Simulation summary

Tl2PdCl4 (space group P4/mmm), gap: HSE06, wavelength: 1550, thickness: 500 | PBE with spin-orbit coupling, by independent particles and with the shift to HSE06's gap | electronic permittivity by independent particles with spin-orbit coupling: 4.25
EuMg2Pd (space group Cmcm) | GGA-PBE | formation energy: -0.50 eV/atom
O26Sr12 (space group P-1) | r²SCAN | least direct gap in r2SCAN, from whose bands the model starts: 0.66 eV
MgFe3B8O16 (space group P2) | r²SCAN+U | density: 3.94 g/cm³ | energy above competing phases: 30 meV/atom